{"formula": "Zn3Hg2S2Te3(010) surface", "sg": "Imm2", "case": "4.2 Å thick film", "xc": "HSE06", "calculated bandgap energy [eV]": 1.84}
{"formula": "12H-CdI2", "sg": "P-3m1", "case": "sheet, number of layers: 3", "expt.": "bulk CdI2 (phase not stated): band gap 3.5 eV", "xc": "HSE06+D3", "calculated bandgap energy [eV]": 3.34}
{"formula": "ZrRb2Cl6", "sg": "I4/m", "xc": "r²SCAN50", "calculated bandgap energy [eV]": 8.05}
{"formula": "Co3Ti2Ge(10-10) surface", "sg": "P63/mmc", "case": "4.2 Å thick film", "xc": "HSE06", "calculated bandgap energy [eV]": 0.00}
{"formula": "ZnMgSr2", "case": "(110) film, with a thickness of about 14 Å, orientation given in the ordered crystal's own axes", "xc": "HSE06", "calculated bandgap energy [eV]": 0.00}
{"formula": "ZrMgN2", "sg": "I41/amd", "xc": "HISS", "calculated bandgap energy [eV]": 2.19}
{"formula": "AlInS2(100) surface", "sg": "C2", "case": "10.0 Å thick film", "xc": "PBEsol", "calculated bandgap energy [eV]": 1.47}
{"formula": "In5Ni2Zr(100) surface", "sg": "I4/mmm", "case": "6.5 Å thick film", "xc": "HSE06", "calculated bandgap energy [eV]": 0.00}
{"formula": "GaNi2La(10-10) surface", "sg": "P63/mmc", "case": "10.8 Å thick film", "xc": "r²SCAN", "calculated bandgap energy [eV]": 0.00}
{"formula": "Al6Ga2Co(10-10) surface", "sg": "P-62m", "case": "5.9 Å thick film", "xc": "HSE06", "calculated bandgap energy [eV]": 0.00}
{"formula": "In2Au2CaBa", "sg": "C2/m", "xc": "r²SCAN", "calculated bandgap energy [eV]": 0.00}
{"formula": "RuRh3", "sg": "I4/mmm", "xc": "vdW-DF3-opt2", "calculated bandgap energy [eV]": 0.00}
{"formula": "Ag4Pd5Pt", "sg": "P4/mmm", "xc": "HSE12s", "calculated bandgap energy [eV]": 0.00}
{"formula": "Sn4Ni2Pd", "sg": "C2/m", "xc": "HSE12s", "calculated bandgap energy [eV]": 0.00}
{"formula": "CdPt2Ca2", "case": "(010) film, thickness: approx. 9 Å", "xc": "HSE06", "calculated bandgap energy [eV]": 0.00}
{"formula": "Zr2PtNi2", "sg": "P4/mbm", "case": "(100) surface, 10.3 Å film", "xc": "r²SCAN", "calculated bandgap energy [eV]": 0.00}